Compound & Space group & System & Method & Remark & Result \\
\hline
Sr2Y2O5 & P-3m1 & - & r2SCAN meta-GGA & - & calculated band gap 4.29 eV \\
Mn5Rh4Pt & R-3m & (0001) surface & r2SCAN meta-GGA & - & work function 4.34 eV \\
Cu3Si2Bi3 & P1 & - & r²SCAN+rVV10 & - & volume 21.7 Å³ per atom \\
La3InO6 & R-3 & - & r2SCAN meta-GGA & - & density 6.17 g/cm³; energy above competing phases 31 meV/atom; cohesive energy 6.32 eV/atom \\
La2PNSe4 & P2_1 & - & r²SCAN+rVV10 & - & density 5.62 g/cm³; energy above competing phases 104 meV/atom; cohesive energy 4.97 eV/atom; states at Fermi level 0.12 per eV per atom \\
K3TiMn2P3S & Cm & - & HSE06 hybrid DFT & - & mean altermagnetic splitting in HSE06 0.340 eV \\
PdHgSn & F-43m & - & HSE06 hybrid DFT & - & calculated band gap 0.00 eV \\
Fe2SeS2 & P-1 & - & r²SCAN+rVV10 & the magnetic order is undecided & largest atomic moment 3.26 μB; magnetisation 0.07 T; size of the spin polarisation at Fermi level 38 %; lead of parallel spins over the best other order -254 meV per magnetic atom \\
CoNi4GeTe2 & R-3m & - & r2SCAN meta-GGA & - & gain of a spin spiral over the lowest collinear order 0.0 meV per magnetic atom; twist of the spin spiral 0 ° per nm; angle from collinear of the spiral's nearest spins that turn 0.00 ° \\
CoFeVO5 & Pnma & - & r2SCAN meta-GGA & - & largest atomic moment 3.82 μB; magnetisation 0.00 T; lead of parallel spins over the best other order -92 meV per magnetic atom \\
GaNbWO6 & P-1 & - & r2SCAN meta-GGA & - & net moment 0.00 μB per atom \\
ScRhSi & Pnma & - & r2SCAN meta-GGA & - & calculated band gap 0.00 eV \\
InTaF8 & P2_1/c & - & r²SCAN+rVV10 & - & density 5.29 g/cm³; energy above competing phases 21 meV/atom; cohesive energy 5.02 eV/atom \\
NaCoH4 & Cmcm & - & HSE06 hybrid DFT & - & calculated band gap 2.59 eV \\
Au4S & Pm & - & r²SCAN+rVV10 & - & energy of formation 0.00 eV per atom \\
FeBe2Si & Fm-3m & - & r2SCAN meta-GGA & - & net moment 0.00 μB per atom \\